First-principles data

1. an extra Co atom in amorphous GeS2, charge +1, Fermi level at mid-gap, mean over cells' lowest sites: r²SCAN (remark: not checked against measurements; a learned potential made the glass; the guest binds to a flaw of the glass in some cells; charge or spin leaves the guest in some cells) incorporation energy with respect to bulk Co 0.29 eV, solution energy referenced to the isolated Co atom -4.33 eV
2. Ru_i in amorphous SrTiO3, charge +1, Fermi level at mid-gap, mean over cells' lowest sites: HSE06 on r2SCAN geometries (remark: not checked against measurements; a learned potential made the glass) solution energy referenced to the isolated Ru atom -3.77 eV
3. MoP (space group P-6m2), B bound to the P vacancy, B next to 6 Mo, including the vacancy's formation, B taken from α-rhombohedral B, removed P referred to the pure element: RPBE on rescaled r2SCAN geometries (remark: not checked against measurements) solution energy E_sol excluding zero-point energy 1.03 eV
4. an extra Fe atom in organosilicate glass (SiCOH) with two methyl groups to three Si, charge -1, Fermi level at mid-gap, mean over cells' lowest sites: HSE06 on r2SCAN geometries (remark: not checked against measurements; the glass is a bond-switching model) solution energy referenced to the isolated Fe atom 1.68 eV
5. vitreous GeS2, one CO2 molecule, at one cell's lowest site, centred 2.67 Å from the nearest atom of the undisturbed glass, closest contact O to Ge 2.52 Å: r2SCAN+rVV10 (remark: not checked against measurements; a learned potential made the glass) energy of solution from the gas phase (negative if energetically favourable) -0.42 eV, ZPE correction to E_sol 0.02 eV
6. V2N (space group P-31m), Cr at the vanadium position, rich limits set by the pure elements or spontaneous vacancies, ignoring other compounds: optB86b-vdW on r2SCAN geometries (remark: not checked against measurements) Cr impurity formation energy in the V-rich limit, referenced to bulk Cr 0.91 eV, Cr impurity formation energy in the N-rich limit, referenced to bulk Cr -0.73 eV
7. NiSi2 (space group Fm-3m), Co at the Si position: r²SCAN (remark: not checked against measurements) Co impurity formation energy, referenced to bulk Co and bulk Si -0.29 eV
8. Sb_i in amorphous La2O3, charge +3, Fermi level at mid-gap, mean over cells' lowest sites: PBEsol on r2SCAN geometries (remark: not checked against measurements; a learned potential made the glass; the glass settled further in some cells; this method may prefer other sites) incorporation energy with respect to bulk Sb -0.62 eV, solution energy referenced to the isolated Sb atom -3.72 eV